Q: What does DFT (PBEsol) give for a substitutional rhenium dopant (ReAg) in Ag (space group Fm-3m) (remark: this method missed its lab check)?
A: The triply degenerate eigenvalue of the elastic dipole tensor (> 0 for dilatation of the crystal) is -1.9 eV.